Task: estimate the r²SCAN result for cubic intermetallic TaV2In (space group Fm-3m).
Answer: computed E_gap 0.76 eV

Task: estimate the r²SCAN result for Hf4CrGa3N (space group P-31m).
Answer: computed E_gap 0.00 eV